- MoWPd2Pt2 (space group Pmm2): DFT-LDA (remark: doubtful: it includes the strain energy of another functional's geometry) E_mix (ref. MoWPt4 and MoWPd4, both Pmmn) -23.10 meV atom⁻¹